DFT results

rhombohedral Ir3K2NpO12 (space group R-3m)
functional: DFT (r2SCAN)
states at the Fermi level per eV per atom of its element (Np 6d): 0.018
states at the Fermi level per eV per atom of its element (Np 5f): 0.13
states at the Fermi level per eV per atom of its element (Ir 5d): 0.66
states at the Fermi level per eV per atom of its element (O 2p): 0.16

triclinic C26H38N2 (space group P-1)
functional: r2SCAN+rVV10
electron density of states mass: 6.1 m_e
effective density of conduction states at 300 K: 3.8e+20 per cm³
distance to the next conduction band: 0.00 eV
hole mass: 37 m_e
hole density of states mass: 15 m_e
effective density of valence states at 300 K: 1.4e+21 per cm³

orthorhombic Mg6SrZn6 (space group Immm)
functional: DFT (r2SCAN)
reflectance (450 nm): 79 %
reflectance (550 nm): 79 %
reflectance (633 nm): 80 %
reflectance (650 nm): 80 %

SrMnRhGe2 (space group I-4m2)
functional: DFT (r2SCAN)
plasma frequency: 2.23 eV
rms Fermi velocity: 2.98 ×10⁵ m/s
resistivity times mean free path: 31.6 ×10⁻¹⁶ Ω m²
lowest plasma frequency: 1.84 eV
highest plasma frequency: 2.41 eV
resistivity times mean free path along best axis: 26.4 ×10⁻¹⁶ Ω m²

tetragonal F13LiSb4 (space group I-4)
functional: DFT (r2SCAN)
field gradient Vzz (Li): -0.09 ×10²¹ V/m²
field gradient's asymmetry (Li): 0.00
quadrupole coupling size (Li): 0.087 MHz
highest NQR line (Li): 0.044 MHz
field gradient Vzz (Sb): -34.5 ×10²¹ V/m²
field gradient's asymmetry (Sb): 0.16

orthorhombic AgCsLa2Se4 (space group Cmcm)
functional: r2SCAN+rVV10 shifted to the HSE06 gap
refractive index at long wavelengths: 2.44
electronic permittivity: 5.97
refractive index at 589 nm: 2.65
birefringence at long wavelengths: 0.068
birefringence at 589 nm: 0.088
onset of direct absorption at 1 per μm: 3.03 eV

monoclinic F7Fe5O3 (space group C2)
functional: r2SCAN+U
mean Bader basin volume (Fe): 8.5 Å³
mean Bader basin volume (O): 13.6 Å³
mean Bader basin volume (F): 12.7 Å³

tetragonal HfPd9Sn2 (space group P4/mmm)
functional: DFT (r2SCAN)
formation energy: -0.64 eV/atom